Calculated properties

According to r2SCAN+rVV10, one Li atom on a free-standing octahedral (1T) PtS2 monolayer missing one S atom from its upper face (where it lands from below) (remark: this method missed its lab check) has an atom height above the monolayer mid-plane of -2.56 Å.
According to r2SCAN+rVV10, Ni single atom + V_Se(top) in free-standing 1H-MoSe2 monolayer (at the transition state for passing through) has an atom height above the monolayer mid-plane of -0.08 Å, a Bader charge on the Ni atom of -0.01 e, a Hirshfeld magnetic moment of Ni of 0.00 Bohr magnetons, a total spin magnetic moment of 0 Bohr magnetons, a closest Ni–Mo distance of 2.25 Å and a closest Ni–Se distance of 2.41 Å.
According to r2SCAN+rVV10, one Al atom on unsupported monolayer hexagonal BN containing a Stone-Wales defect (at its deepest site) (remark: the atom heals the defect) has an atom height above the monolayer mid-plane of 2.71 Å, a Bader charge on the Al atom of 0.11 e, a Hirshfeld magnetic moment of Al of 0.75 Bohr magnetons, a total spin magnetic moment of 1 Bohr magnetons, a closest Al–N distance of 2.68 Å and a closest Al–B distance of 3.02 Å.
According to r2SCAN+rVV10, one W atom on free-standing monolayer h-BN with a 21.8° tilt boundary of pentagons and heptagons, with N-N bonds (where it lands from below) (remark: this method missed its lab check) has an atom height above the monolayer mid-plane of -2.67 Å.
At the r2SCAN+rVV10 level, Mg adatom on free-standing 1H-WSe2 monolayer with a WSe_3 vacancy cut from the upper face, one W removed with three of its Se neighbours (at the transition state for passing through) shows an atom height above the monolayer mid-plane of -0.40 Å, a Bader charge on the Mg atom of 1.60 e, a Hirshfeld magnetic moment of Mg of 0.02 Bohr magnetons, a total spin magnetic moment of 0 Bohr magnetons, a closest Mg–Se distance of 2.46 Å and a closest Mg–W distance of 3.07 Å.
According to r2SCAN+rVV10, lone Ni adatom on a suspended 1T-PtSe2 sheet, one layer thick, with a single Pt vacancy (where it lands from above) (remark: this method missed its lab check) has an atom height above the monolayer mid-plane of 0.52 Å.
At the r2SCAN+rVV10 level, one Ti atom on a free-standing octahedral (1T) PtSe2 monolayer missing one Se atom from its upper face (where it lands from below) (remark: this method missed its lab check) shows an atom height above the monolayer mid-plane of -2.06 Å.
According to r2SCAN+rVV10, one Cr atom on a free-standing octahedral (1T) PtS2 monolayer missing one S atom from its upper face (where it lands from above) (remark: this method missed its lab check) has an atom height above the monolayer mid-plane of 1.49 Å.
At the r2SCAN+rVV10 level, one Bi atom on free-standing monolayer 1H-MoS2 with two neighbouring S vacancies in the upper face (where it lands from below) (remark: this method missed its lab check) shows an atom height above the monolayer mid-plane of -4.08 Å.
At the r2SCAN+rVV10 level, one Zn atom on suspended single-layer 1H-WS2 with a pair of neighbouring V_S in the upper face (where it lands from above) (remark: this method missed its lab check) shows an atom height above the monolayer mid-plane of 1.80 Å.
According to r2SCAN+rVV10, one Ti atom on free-standing monolayer h-BN with a single N vacancy (where it lands from below) (remark: this method missed its lab check) has an atom height above the monolayer mid-plane of -1.81 Å.
According to r2SCAN+rVV10, individual Sn atom on a free-standing 1H-WSe2 membrane with a single-atom W vacancy (at its deepest site) has an atom height above the monolayer mid-plane of 0.00 Å, a Bader charge on the Sn atom of 1.33 e, a Hirshfeld magnetic moment of Sn of 0.06 Bohr magnetons, a total spin magnetic moment of 2 Bohr magnetons and a closest Sn–Se distance of 2.64 Å.
At the r2SCAN+rVV10 level, lone Cu atom on a substrate-free h-BN monolayer having a single vacancy at an N site (at the transition state for passing through) shows an atom height above the monolayer mid-plane of 0.00 Å, a Bader charge on the Cu atom of -0.17 e, a Hirshfeld magnetic moment of Cu of 0.00 Bohr magnetons, a total spin magnetic moment of 0 Bohr magnetons, a closest Cu–B distance of 1.79 Å and a sheet deformation energy of 2.64 eV.
According to r2SCAN+rVV10, one W atom on free-standing monolayer GaSe with one Se vacancy in the upper face (where it lands from below) (remark: this method missed its lab check) has an atom height above the monolayer mid-plane of -1.31 Å.
According to r2SCAN+rVV10, one Zn atom on a free-standing octahedral (1T) HfS2 monolayer missing one S atom from its upper face (at the transition state for passing through) has an atom height above the monolayer mid-plane of -0.34 Å, a Bader charge on the Zn atom of -0.07 e, a Hirshfeld magnetic moment of Zn of 0.00 Bohr magnetons, a total spin magnetic moment of 0 Bohr magnetons, a closest Zn–S distance of 2.37 Å and a closest Zn–Hf distance of 2.53 Å.
At the r2SCAN+rVV10 level, lone Rh atom on a substrate-free h-BN monolayer having a single vacancy at an N site (where it lands from above) (remark: this method missed its lab check) shows an atom height above the monolayer mid-plane of 1.45 Å.
According to r2SCAN+rVV10, Y single atom + V_S(top) in free-standing 1H-MoS2 monolayer (where it lands from above) (remark: this method missed its lab check) has an atom height above the monolayer mid-plane of 2.29 Å.
At the r2SCAN+rVV10 level, one Cr atom on free-standing monolayer h-BN with a 21.8° tilt boundary of pentagons and heptagons, with N-N bonds (where it lands from above) (remark: this method missed its lab check) shows an atom height above the monolayer mid-plane of 2.59 Å.
At the r2SCAN+rVV10 level, one In atom on free-standing monolayer 1H-WSe2 with one W vacancy (where it lands from above) (remark: this method missed its lab check) shows an atom height above the monolayer mid-plane of 3.66 Å.
According to rev-vdW-DF2, Pd single atom + V_S(top) in free-standing 1H-NbS2 monolayer (where it lands from above) (remark: the same calculation in r2SCAN+rVV10 missed its lab check) has an atom height above the monolayer mid-plane of 1.64 Å.
According to r2SCAN+rVV10, one In atom on free-standing monolayer 1H-MoS2 with a vacancy of one Mo and three of its S neighbours (cut from the upper face) (at the transition state for passing through) has an atom height above the monolayer mid-plane of -0.50 Å, a Bader charge on the In atom of 0.80 e, a Hirshfeld magnetic moment of In of 0.05 Bohr magnetons, a total spin magnetic moment of 1 Bohr magnetons, a closest In–S distance of 2.46 Å and a closest In–Mo distance of 2.81 Å.
According to r2SCAN+rVV10, isolated Li atom on substrate-free single-layer h-BN with a 21.8° misorientation tilt boundary of pentagons and heptagons having homonuclear N-N bonds (where it lands from below) (remark: this method missed its lab check) has an atom height above the monolayer mid-plane of -2.22 Å.
According to r2SCAN+rVV10, one Al atom on free-standing monolayer 1T-HfS2 with one S vacancy in the upper face (at the transition state for passing through) has an atom height above the monolayer mid-plane of -0.20 Å, a Bader charge on the Al atom of 1.22 e, a closest Al–S distance of 2.31 Å, a closest Al–Hf distance of 2.57 Å and a sheet deformation energy of 1.55 eV.
According to r2SCAN+rVV10, Co adatom on free-standing 1H-WS2 monolayer with a WS_3 vacancy cut from the upper face, one W removed with three of its S neighbours (where it lands from below) (remark: this method missed its lab check) has an atom height above the monolayer mid-plane of -0.48 Å.